Computed values

[PET-OMAD-S (machine-learned potential)] trigonal ordered Hf0.75Ti0.25Se2 (P-3m1, #164) (remark: doubtful: it includes the strain energy of another functional's geometry): energy of mixing from HfSe2 and TiSe2 in the P-3m1 structure = 13.06 meV/atom
[HSE06+D3(BJ)] monoclinic ordered Hf0.5Ti0.5Se2 (P2/m, #10) (remark: doubtful: it includes the strain energy of another functional's geometry): energy of mixing from HfSe2 and TiSe2 in the P-3m1 structure = 17.62 meV/atom